LAK with a full core hole on r2SCAN geometries gives an O atom (neighbours Zn at 1.92 Å (which has 4 O), In at 2.07 Å (4 O), In at 2.12 Å (4 O); 1.87 Å from the defect) at an O vacancy (charge +2; the missing O was bonded to 1 In, 1 Ga and 1 Zn; nearest metals Zn at 1.8 Å, In at 2.3 Å, Ga at 2.5 Å, Ga at 3.5 Å and In at 4.0 Å) in amorphous InGaZnO₄ with a low mass density of 5.24 g cm⁻³ (convolved with a 1 eV broadening function, energies calibrated on the observed peak of ZnO) (remark: not checked against measurements; a learned potential made the glass; includes a lasting rearrangement of the glass) a peak cross-section of the O K-edge absorption (1st of 3 peaks) of 1.16 Mb, a peak cross-section of the O K-edge absorption (2nd of 3 peaks) of 0.76 Mb and a peak cross-section of the O K-edge absorption (3rd of 3 peaks) of 0.46 Mb.